Calculated properties

| compound | space group | system | method | result |
|---|---|---|---|---|
| orthorhombic B<sub>2</sub>Fe<sub>5</sub>Hf | Immm, orthorhombic | - | optPBE-vdW | DOS within ~0.4 eV of E<sub>F</sub> 0.688 states/eV per atom; near-E<sub>F</sub> spin polarization -20.98 %; largest atomic spin magnetic moment 1.986 μB |
| hexagonal C<sub>2</sub>Hf<sub>4</sub>SbZn | P-6m2, hexagonal | neutral Hf-site vacancy (VHf) (site 2 of 2), 32 atoms/cell | SG4 | DOS within ~0.4 eV of E<sub>F</sub> 0.465 states/eV per atom |